Calculated properties

formula  system  method  remark  result
polar orthorhombic (Pca21) HfO$_2$ with Y on 6.25% of the cation sites and V on 6.25% of the cation sites  zero external stress, one Hf$_{28}$Y$_2$V$_2$O$_{64}$ SQS supercell, one domain, index 1 for the long axis and 3 for the polar axis, pointing along P relative to fluorite  r2SCAN+rVV10  not checked against measurements  piezoelectric constant d31 -11.3 pm/V; piezoelectric constant d32 -3.3 pm/V; piezoelectric constant d15 10.6 pm/V; piezoelectric constant d24 10.0 pm/V
wurtzite-type GaN with strontium substituted on 25% and silicon on 25% of the cation sites  cell and ions relaxed to zero stress, one Ga$_{24}$Sr$_{12}$Si$_{12}$N$_{48}$ SQS cell, single ferroelectric domain  DFT (PBEsol)  the same calculation in r2SCAN+rVV10 missed its lab check  piezoelectric constant d31 -2.0 pm/V; piezoelectric constant d15 -3.6 pm/V